* amorphous gallium-zinc oxide (5:1 Ga:Zn), O atom (bonded to 2 Ga and 1 Zn; 3.22 Å from the defect) at interstitial H (charge -1; as a hydroxyl; nearest metals Ga at 2.5 Å, Zn at 2.5 Å, Ga at 2.6 Å, Ga at 2.7 Å and Ga at 2.9 Å): HSE06 on r²SCAN geometries (remark: such values missed their lab check; a learned potential made the glass; metals trap two of the electrons) electric quadrupole coupling constant C_Q of the O-17 nucleus 5.80 MHz
* amorphous In-Ga-Zn oxide (In:Ga:Zn = 2:1:2), O atom (bonded to 1 In and 2 Ga; to 2 In and 2 Ga without the defect; 2.84 Å from the defect) at an O vacancy (charge +2; the missing O was bonded to 2 In and 1 Zn; nearest metals In at 2.3 Å, Zn at 2.6 Å, Zn at 2.8 Å, In at 2.9 Å and Zn at 3.2 Å): LAK on r²SCAN geometries (remark: such values missed their lab check; a learned potential made the glass) electric quadrupole coupling constant C_Q of the O-17 nucleus 2.84 MHz
* amorphous indium-gallium oxide (2:1 In:Ga), O atom (bonded to 2 In and 1 Ga; 3.43 Å from the defect) at an O vacancy (charge +2; the missing O was bonded to 3 Ga; nearest metals Ga at 2.2 Å, Ga at 2.5 Å, Ga at 2.6 Å, Ga at 2.8 Å and Ga at 3.1 Å): HSE06 on r²SCAN geometries (remark: such values missed their lab check; a learned potential made the glass; the structure isn't a minimum in HSE06) electric quadrupole coupling constant C_Q of the O-17 nucleus 5.20 MHz
* amorphous Ga-Zn oxide (Ga:Zn = 1:2), O atom (bonded to 2 Ga and 1 Zn; to 2 Ga and 2 Zn without the defect; 3.46 Å from the defect) at an O vacancy with one H 3.9 Å away (charge -1; as H on metal; the missing O was bonded to 1 Ga and 3 Zn; the metals nearest to the vacant site are Zn at 1.5 Å, Zn at 1.6 Å, Zn at 1.8 Å, Zn at 2.0 Å and Zn at 3.3 Å): r²SCAN (remark: such values missed their lab check; a learned potential made the glass; metals trap two of the electrons, and in HSE06 such forms are almost never as stable as charge +1) electric quadrupole coupling constant C_Q of the O-17 nucleus 4.71 MHz, asymmetry parameter η of the electric field gradient tensor 0.11
* amorphous gallium-zinc oxide (2:1 Ga:Zn), O atom (bonded to 2 Ga and 1 Zn at 1.82 to 2.01 Å) (the higher in coupling of 2 such), defect-free, quenched sample 7: r²SCAN (remark: such values missed their lab check; a learned potential made the glass) electric quadrupole coupling constant C_Q of the O-17 nucleus 5.08 MHz, asymmetry parameter η of the electric field gradient tensor 0.86
* amorphous gallium-zinc oxide (1:1 Ga:Zn), O atom (bonded to 2 Ga and 2 Zn; 3.61 Å from the defect) at interstitial H (charge +1; as a hydroxyl; nearest metals Ga at 2.4 Å, Zn at 2.6 Å, Zn at 2.6 Å, Ga at 2.6 Å and Zn at 2.7 Å): HSE06 on r²SCAN geometries (remark: such values missed their lab check; a learned potential made the glass) electric quadrupole coupling constant C_Q of the O-17 nucleus 4.89 MHz
* amorphous indium-zinc oxide (1:5 In:Zn), O atom (bonded to 4 Zn; 3.58 Å from the defect) at interstitial H (charge -1; as a hydroxyl; nearest metals Zn at 2.4 Å, Zn at 2.5 Å, Zn at 2.7 Å, Zn at 2.8 Å and In at 2.8 Å): LAK on r²SCAN geometries (remark: such values missed their lab check; a learned potential made the glass; it may ionize in a larger cell; metals trap two of the electrons, and in HSE06 such forms are almost never as stable as charge +1; includes a lasting rearrangement of the glass) electric quadrupole coupling constant C_Q of the O-17 nucleus 3.56 MHz
* amorphous In-Ga-Zn oxide (In:Ga:Zn = 2:1:1), O atom (bonded to 2 Ga and 1 Zn at 1.83 to 2.05 Å), defect-free, quenched sample 8: HSE06 on r²SCAN geometries (remark: such values missed their lab check; a learned potential made the glass) electric quadrupole coupling constant C_Q of the O-17 nucleus -5.30 MHz
* amorphous indium gallium zinc oxide with an atomic ratio of In:Ga:Zn = 2:1:3, O atom (bonded to 1 In, 1 Ga and 2 Zn; 2.60 Å from the defect) at interstitial H (charge +1; as a hydroxyl; nearest metals Ga at 2.4 Å, Zn at 2.6 Å, Zn at 2.7 Å, In at 2.7 Å and Ga at 3.0 Å): HSE06 on r²SCAN geometries (remark: such values missed their lab check; a learned potential made the glass; the sign means little, as η is near 1) electric quadrupole coupling constant C_Q of the O-17 nucleus -1.96 MHz
* amorphous Ga-Zn oxide (Ga:Zn = 1:5), O atom (bonded to 2 Ga and 1 Zn; 3.62 Å from the defect) at interstitial H (charge -1; as H on metal; nearest metals Zn at 1.6 Å, Zn at 1.7 Å, Zn at 3.1 Å, Zn at 3.5 Å and Ga at 3.5 Å): LAK on r²SCAN geometries (remark: such values missed their lab check; a learned potential made the glass; usually not the lowest form at this charge; includes a lasting rearrangement of the glass) electric quadrupole coupling constant C_Q of the O-17 nucleus 4.89 MHz
* amorphous indium gallium zinc oxide with an atomic ratio of In:Ga:Zn = 3:1:2, O atom (bonded to 3 In and 1 Zn; 3.06 Å from the defect) at interstitial H (charge -1; as H on metal; nearest metals Zn at 1.7 Å, In at 1.8 Å, In at 2.8 Å, In at 2.8 Å and Ga at 3.4 Å): HSE06 on r²SCAN geometries (remark: such values missed their lab check; a learned potential made the glass; usually not the lowest form at this charge; the sign means little, as η is near 1) electric quadrupole coupling constant C_Q of the O-17 nucleus 1.85 MHz
* amorphous indium gallium zinc oxide with an atomic ratio of In:Ga:Zn = 3:2:1, O atom (bonded to 3 In and 1 Ga; 3.17 Å from the defect) at an O vacancy (charge +2; the missing O was bonded to 1 In and 2 Ga; nearest metals In at 2.2 Å, Ga at 2.4 Å, Ga at 3.2 Å, In at 3.7 Å and Ga at 3.8 Å): r²SCAN (remark: such values missed their lab check; a learned potential made the glass) electric quadrupole coupling constant C_Q of the O-17 nucleus 1.47 MHz, asymmetry parameter η of the electric field gradient tensor 0.75
* amorphous In-Ga oxide (In:Ga = 3:1), O atom (bonded to 4 In; 3.66 Å from the defect) at interstitial H (charge -1; as a hydroxyl; nearest metals In at 2.5 Å, In at 2.6 Å, In at 2.8 Å, In at 3.0 Å and In at 3.3 Å): LAK on r²SCAN geometries (remark: such values missed their lab check; a learned potential made the glass; it may ionize in a larger cell; metals trap two of the electrons, and in HSE06 such forms are almost never as stable as charge +1) electric quadrupole coupling constant C_Q of the O-17 nucleus 0.99 MHz
* amorphous In-Ga-Zn oxide (In:Ga:Zn = 1:2:1), O atom (bonded to 1 In, 1 Ga and 1 Zn; 2.54 Å from the defect) at interstitial H (charge -1; as H on metal; nearest metals Zn at 1.6 Å, Ga at 1.9 Å, Ga at 3.0 Å, Ga at 3.1 Å and Ga at 3.2 Å): r²SCAN (remark: such values missed their lab check; a learned potential made the glass; usually not the lowest form at this charge) electric quadrupole coupling constant C_Q of the O-17 nucleus 4.90 MHz, asymmetry parameter η of the electric field gradient tensor 0.41
* amorphous In-Zn oxide (In:Zn = 1:2), O atom (bonded to 2 In and 2 Zn; 3.42 Å from the defect) at interstitial H (charge -1; as a hydroxyl; nearest metals Zn at 2.5 Å, Zn at 2.6 Å, Zn at 2.6 Å, In at 2.7 Å and In at 2.7 Å): r²SCAN (remark: such values missed their lab check; a learned potential made the glass; it may ionize in a larger cell; metals trap two of the electrons, and in HSE06 such forms are almost never as stable as charge +1; includes a lasting rearrangement of the glass) electric quadrupole coupling constant C_Q of the O-17 nucleus 1.25 MHz, asymmetry parameter η of the electric field gradient tensor 0.43
* amorphous indium-gallium oxide (1:1 In:Ga), O atom (bonded to 3 In; 2.64 Å from the defect) at an O vacancy holding one H (charge -1; as H on metal; the missing O was bonded to 4 In; nearest metals In at 2.0 Å, In at 2.1 Å, In at 2.3 Å, In at 2.4 Å and In at 3.8 Å): HSE06 on r²SCAN geometries (remark: such values missed their lab check; a learned potential made the glass; it may ionize in a larger cell; metals trap two of the electrons, and in HSE06 such forms are almost never as stable as charge +1) electric quadrupole coupling constant C_Q of the O-17 nucleus 3.23 MHz
* amorphous indium-gallium oxide (1:5 In:Ga), O atom (bonded to 3 Ga; 2.62 Å from the defect) at an O vacancy holding one H (charge -1; as H on metal; the missing O was bonded to 3 Ga; nearest metals Ga at 1.8 Å, Ga at 1.8 Å, Ga at 2.0 Å, Ga at 3.3 Å and Ga at 3.6 Å): HSE06 on r²SCAN geometries (remark: such values missed their lab check; a learned potential made the glass; metals trap two of the electrons, and in HSE06 such forms are almost never as stable as charge +1) electric quadrupole coupling constant C_Q of the O-17 nucleus 5.41 MHz
* amorphous indium-zinc oxide (2:1 In:Zn), O atom (bonded to 1 In and 3 Zn; to 2 In and 2 Zn without the defect; 3.66 Å from the defect) at an O vacancy holding one H (charge -1; as H on metal; the missing O was bonded to 3 In; nearest metals In at 1.7 Å, In at 2.3 Å, In at 2.5 Å, In at 3.0 Å and In at 3.0 Å): LAK on r²SCAN geometries (remark: such values missed their lab check; a learned potential made the glass; the structure isn't a minimum in HSE06; it may ionize in a larger cell; metals trap two of the electrons, and in HSE06 such forms are almost never as stable as charge +1) electric quadrupole coupling constant C_Q of the O-17 nucleus 3.71 MHz
* amorphous indium gallium zinc oxide with an atomic ratio of In:Ga:Zn = 10:1:1, O atom (bonded to 4 In; 3.23 Å from the defect) at an O vacancy (charge +2; the missing O was bonded to 3 In and 1 Ga; nearest metals Ga at 2.0 Å, In at 2.3 Å, In at 2.4 Å, In at 2.9 Å and In at 3.5 Å): LAK on r²SCAN geometries (remark: such values missed their lab check; a learned potential made the glass; includes a lasting rearrangement of the glass) electric quadrupole coupling constant C_Q of the O-17 nucleus 2.30 MHz
* Ga2O3 in the amorphous phase, O atom (bonded to 3 Ga; 3.60 Å from the defect) at interstitial H (charge +1; as a hydroxyl; nearest metals Ga at 2.4 Å, Ga at 2.5 Å, Ga at 2.5 Å, Ga at 2.6 Å and Ga at 3.0 Å): r²SCAN (remark: such values missed their lab check; a learned potential made the glass) electric quadrupole coupling constant C_Q of the O-17 nucleus 6.15 MHz, asymmetry parameter η of the electric field gradient tensor 0.21
* amorphous In-Ga-Zn oxide (In:Ga:Zn = 4:1:1), O atom (neighbours In at 2.18 Å (which has 5 O), In at 2.26 Å (5 O), In at 2.31 Å (6 O), In at 2.35 Å (5 O); 2.15 Å from the defect) at an O vacancy (charge +2; the missing O was bonded to 2 In and 1 Zn; nearest metals Zn at 1.9 Å, In at 1.9 Å, In at 2.3 Å, In at 3.1 Å and In at 3.2 Å): HSE06 on r²SCAN geometries (remark: such values missed their lab check; a learned potential made the glass) electric quadrupole coupling constant C_Q of the O-17 nucleus 2.35 MHz, asymmetry parameter η of the electric field gradient tensor 0.33
* amorphous In-Zn oxide (In:Zn = 1:1), O atom (bonded to 2 In and 2 Zn at 2.03 to 2.21 Å), defect-free, quenched sample 7: r²SCAN (remark: such values missed their lab check; a learned potential made the glass) electric quadrupole coupling constant C_Q of the O-17 nucleus -3.66 MHz, asymmetry parameter η of the electric field gradient tensor 0.32
* low-density amorphous InGaZnO4 (5.24 g/cm³), O atom (bonded to 2 In and 1 Ga; 3.83 Å from the defect) at interstitial H (charge +1; as a hydroxyl; nearest metals Zn at 2.4 Å, Zn at 2.4 Å, Zn at 2.7 Å, In at 2.8 Å and Ga at 2.9 Å): r²SCAN (remark: such values missed their lab check; a learned potential made the glass; includes a lasting rearrangement of the glass) electric quadrupole coupling constant C_Q of the O-17 nucleus 4.37 MHz, asymmetry parameter η of the electric field gradient tensor 0.38
* amorphous In-Zn oxide (In:Zn = 1:3), O atom (bonded to 1 In and 3 Zn; to 1 In and 4 Zn without the defect; 2.77 Å from the defect) at an O vacancy holding one H (charge -1; as H on metal; the missing O was bonded to 1 In and 3 Zn; nearest metals In at 1.7 Å, Zn at 1.9 Å, Zn at 2.0 Å, Zn at 2.2 Å and Zn at 3.1 Å): LAK on r²SCAN geometries (remark: such values missed their lab check; a learned potential made the glass; it may ionize in a larger cell; metals trap two of the electrons, and in HSE06 such forms are almost never as stable as charge +1) electric quadrupole coupling constant C_Q of the O-17 nucleus 2.54 MHz
* amorphous indium gallium zinc oxide with an atomic ratio of In:Ga:Zn = 1:3:6, O atom (bonded to 2 Ga and 2 Zn; 3.80 Å from the defect) at interstitial H (charge +1; as a hydroxyl; nearest metals Zn at 2.3 Å, Ga at 2.5 Å, Ga at 2.6 Å, Zn at 2.7 Å and Ga at 3.1 Å): r²SCAN (remark: such values missed their lab check; a learned potential made the glass) electric quadrupole coupling constant C_Q of the O-17 nucleus -2.22 MHz, asymmetry parameter η of the electric field gradient tensor 0.55
* amorphous indium-gallium oxide (1:2 In:Ga), O atom (bonded to 3 Ga; 3.38 Å from the defect) at an O vacancy (charge +2; the missing O was bonded to 3 Ga; nearest metals Ga at 1.8 Å, Ga at 2.1 Å, Ga at 2.8 Å, In at 3.1 Å and Ga at 3.5 Å): r²SCAN (remark: such values missed their lab check; a learned potential made the glass) electric quadrupole coupling constant C_Q of the O-17 nucleus 6.19 MHz, asymmetry parameter η of the electric field gradient tensor 0.37
* amorphous indium gallium zinc oxide with an atomic ratio of In:Ga:Zn = 1:4:1, O atom (bonded to 3 Ga; 3.14 Å from the defect) at an O vacancy holding one H (charge -1; as H on metal; the missing O was bonded to 1 In, 1 Ga and 1 Zn; nearest metals Ga at 1.7 Å, In at 2.0 Å, Zn at 2.2 Å, Ga at 3.2 Å and Ga at 3.7 Å): r²SCAN (remark: such values missed their lab check; a learned potential made the glass; metals trap two of the electrons, and in HSE06 such forms are almost never as stable as charge +1) electric quadrupole coupling constant C_Q of the O-17 nucleus 4.36 MHz, asymmetry parameter η of the electric field gradient tensor 0.52
* amorphous indium gallium zinc oxide with an atomic ratio of In:Ga:Zn = 3:1:1, O atom (bonded to 3 In and 1 Zn; 3.99 Å from the defect) at an O vacancy holding one H (charge +1; as H on metal; the missing O was bonded to 4 In; nearest metals In at 2.1 Å, In at 2.3 Å, In at 2.3 Å, In at 2.5 Å and In at 3.1 Å): LAK on r²SCAN geometries (remark: such values missed their lab check; a learned potential made the glass) electric quadrupole coupling constant C_Q of the O-17 nucleus 2.18 MHz
* amorphous indium gallium zinc oxide with an atomic ratio of In:Ga:Zn = 2:3:1, O atom (bonded to 2 In and 1 Ga at 1.86 to 2.18 Å), defect-free, quenched sample 7: r²SCAN (remark: such values missed their lab check; a learned potential made the glass) electric quadrupole coupling constant C_Q of the O-17 nucleus 5.06 MHz, asymmetry parameter η of the electric field gradient tensor 0.10
* amorphous indium-zinc oxide (5:1 In:Zn), O atom (bonded to 4 In; 3.11 Å from the defect) at interstitial H (charge +1; as a hydroxyl; nearest metals In at 2.6 Å, In at 2.7 Å, In at 2.8 Å, In at 2.9 Å and In at 3.1 Å): LAK on r²SCAN geometries (remark: such values missed their lab check; a learned potential made the glass) electric quadrupole coupling constant C_Q of the O-17 nucleus -1.10 MHz